Computed values

Crystal & Symmetry & System & experimental value & Functional & Remark & Result \\
\hline
NiRhPdGa & No. 216 & under biaxial strain of -1% in the (001) plane & - & PET-OMat-S (machine-learned potential) & - & atomic volume 14 Å^3/atom \\
KAlSe2 & No. 140 & under biaxial strain of +1.2% in the (001) plane & - & HSE06 & - & unit-cell parameter a 8.218 Å; cell parameter along the c axis 6.423 Å; mass density 3.431 g/cc; mean NN distance 2.615 Å; shortest center-to-vertex distance in the K coordination polyhedron 3.211 Å; maximum first-shell K–neighbour separation r_max 3.497 Å \\
Sn2Pb3Si3 & Amm2 & - & - & SevenNet-l3i5 (machine-learned potential) & - & ΔEf 0.3 eV per atom \\
In5N4As & R3m & - & - & MACE-MPA-0 (machine-learned potential) & - & ΔEf 0.1 eV per atom \\
CdZn3S2Te2 & R3m & - & - & r2SCAN & - & atomic volume 25 Å^3/atom \\
VF3 & No. 221 & parallel (FM) spin order & - & AM05 & - & calculated Eg 0.0 eV \\
ordered V6GaSi0.5Ge0.5 & No. 202 & - & - & r2SCAN & - & ΔEf -0.3 eV per atom \\
VPt3 & No. 194 & - & - & SevenNet-0 (machine-learned potential) & - & bulk elastic modulus 261 GPa \\
KBaI2Br & No. 47 & under a pressure of 1.5 GPa, starting symmetry P21/m & - & r2SCAN & - & atomic volume 40 Å^3/atom \\
ZnAl2Se4 & R-3m & +1% biaxial strain in the (0001) plane & - & r2SCAN-L & - & conduction-band effective mass 0.19 m₀ \\
VCo6Ge & No. 123 & under biaxial strain of -1.5% in the (001) plane & - & PBEsol & - & strain perpendicular to the (001) plane 2.095 % \\
PdPt2Sb2 & No. 166 & -2% strain applied along the [11-20] axis & - & SG4 & - & atomic volume 19 Å^3/atom \\
SnAl2O4 & Cmcm & - & - & SevenNet-l3i5+D3(BJ) (machine-learned potential) & - & atomic volume 11 Å^3/atom \\
Pt7Ag & Fm-3m & - & - & HSE06 & doubtful & DOS near EF (about ±0.2 eV) 0.836 states/eV per atom \\
ScSiSe3 & No. 148 & - & - & HSE06+D3 & - & atomic volume 25 Å^3/atom \\
Cu2BiScSe4 & No. 25 & - & - & PBEsol & - & calculated Eg 0.5 eV \\
Sn3SiC & No. 46 & external pressure of 4 GPa & - & r2SCAN & - & unit-cell parameter a 2.908 Å; cell parameter along the b axis 5.610 Å; cell parameter along the c axis 24.10 Å; mass density 6.693 g/cc; mean NN distance 2.303 Å; shortest center-to-vertex distance in the C coordination polyhedron 1.657 Å \\
TaV2Nb2Si10 & No. 139 & - & - & PET-OMat-S (machine-learned potential) & - & atomic volume 14 Å^3/atom \\
V2S3 & No. 167 & - & - & AM05 & doubtful: the average over energy may be far from the value at the Fermi level itself, and can even change the other way & DOS near EF (about ±0.2 eV) 0.607 states/eV per atom \\
MnCo3Ga2 & No. 164 & -1.2% strain applied along the [1-100] axis & - & PBEsol+DMFT & - & highest long-lived on-site d-electron moment in the paramagnetic (PM) phase 3.351 μ_B; largest unscreened (instantaneous) d-shell local moment 3.549 μ_B \\
Pb5ZnSeTe5 & P3m1 & - & - & TASK & - & conduction-band effective mass 0.20 m₀ \\
FePtPdCu & No. 119 & - & - & EAM (force field) & - & shear modulus (VRH average) 49.54 GPa; Young's modulus (Voigt–Reuss–Hill average) 136.2 GPa; elastic stiffness c11 239.7 GPa; elastic stiffness c12 158.9 GPa; elastic stiffness c13 169.6 GPa; elastic stiffness c33 183.1 GPa \\
ordered MnPd2Si0.5Ge0.5 & No. 38 & without spin polarization & - & PBEsol & - & atomic volume 13 Å^3/atom \\
Mn2IrCo2PdGa2 & P-4m2 & - & - & PET-OMat-S (machine-learned potential) & - & shear modulus (VRH average) 70.24 GPa; Young's modulus (Voigt–Reuss–Hill average) 184.7 GPa; elastic stiffness c11 289.7 GPa; elastic stiffness c12 66.28 GPa; elastic stiffness c13 141.6 GPa; elastic stiffness c33 217.5 GPa \\
HoPo & No. 139 & - & - & PBEsol+U & - & calculated Eg 0.0 eV \\
AgAlS2 & No. 33 & -1.5% strain applied along the [001] axis & - & PET-OMAD-S+D3(BJ) (machine-learned potential) & - & strain energy 1.121 meV atom⁻¹; longitudinal stress in uniaxial tension (+) or compression (−) -1.137 GPa \\
NiAs-type BaO & No. 194 & same cell size and shape as RaO & unstrained BaO (Fm-3m): refractive index 1.98 (at 589 nm, made by fusion) & PBEsol & - & onset of the high-absorption region (α ≥ 10/μm) 3.586 eV; reflectance at 589 nm 15.83 %; index of refraction n for 589 nm light 2.321; extinction coefficient at 589 nm 0.000; index of refraction n for 193 nm light 1.943; extinction coefficient at 193 nm 1.325 \\
Ca2Ir3As4 & No. 99 & uniaxial strain ∥ [001]: +1.5%, transverse dimensions constant & - & LDA & doubtful & DOS near EF (about ±0.2 eV) 0.406 states/eV per atom \\
HfZr3P4 & P-3m1 & - & - & r2SCAN & - & unit-cell parameter a 3.697 Å; cell parameter along the c axis 25.00 Å; mass density 6.466 g/cc; mean NN distance 2.610 Å; shortest center-to-vertex distance in the P coordination polyhedron 2.570 Å; maximum first-shell P–neighbour separation r_max 2.731 Å \\
La2CdPtO6 & R-3 & -2.4% uniaxial strain along [1-100] & - & HSE06 & - & calculated Eg 3.3 eV \\
HfMnCoPt & No. 47 & - & - & PBEsol & - & DOS near EF (about ±0.2 eV) 0.620 states/eV per atom; mean Fermi speed 3.651 10⁵ m/s; spin polarization near the Fermi level -65.26 %; maximum site-projected spin moment 3.070 μ_B; orbital magnetic moment of the most magnetic element 0.013 μ_B; shear modulus (VRH average) 85.39 GPa \\
AlIn5As6 & No. 157 & - & - & PBEsol & - & atomic volume 27 Å^3/atom \\